{"compound": "adsorbed CCOH on the Al/Cu-terminated (001) facet of the η2 phase of CuAl (lattice parameters a > c > b)", "method": "optB88-vdW//rev-vdW-DF2", "remark": "the same calculation in rev-vdW-DF2 missed its lab check", "ΔEf (vs. CH4(g), H2O(g), H2(g)) [eV]": 3.43}